Simulation summary

Within DFT (PBEsol), a sheet of Ta3NbSe8 is found to have an average distance from each atom to its closest neighbor of 2.583 angstrom, a vertical distance between the top and bottom atoms of 3.364 angstrom, a length of lattice vector a of 6.848 angstrom, an average distance from Ta to its 6 nearest neighbors of 2.586 angstrom and an average distance from Nb to its 6 nearest neighbors of 2.593 angstrom.
Within DFT (PBE), the (001) surface of FeB4 (Pnnm) (6.0 Å film) (remark: doubtful) is found to have a near-Fermi-level density of states (DOS, window half-width ≈ 0.2 eV) of 0.469 states/eV per atom.
Within PET-OMAD-S (machine-learned potential), a V_{Ni}⁰ center (4-fold site) in trigonal Ni2 P1 (P31m) (27-atom cell, P-rich growth conditions) is found to have a formation enthalpy of 0.17 eV.
Within PET-OMat-S (machine-learned potential), trigonal Al1 As3 Ga1 In1 (P3m1) is found to have a lowest ω_opt(Γ) (< 0 if imaginary) of 44.41 1/cm.
Within PBE+D3(BJ), a sheet of HfTiSe4 (C2/m) (2 layers) is found to have an average distance from each atom to its closest neighbor of 2.583 angstrom, a vertical distance between the top and bottom atoms of 9.227 angstrom and an average layer-to-layer distance of 6.020 angstrom.
Within EAM (force field), the (110) face of tetragonal Au1 Pt1 (P4/mmm) (10.1 Å thick) is found to have an E_surf of 1.46 J m-2.
Within DFT (PBEsol), orthorhombic Mo1 Ta1 W3 (Fmm2) is found to have a lowest ω_opt(Γ) (< 0 if imaginary) of 75.29 1/cm.
Within WC, the (110) surface of L10 NiPt (P4/mmm) (9.5 Å film) is found to have a magnetic moment per atom of 0.57 μ_B/atom.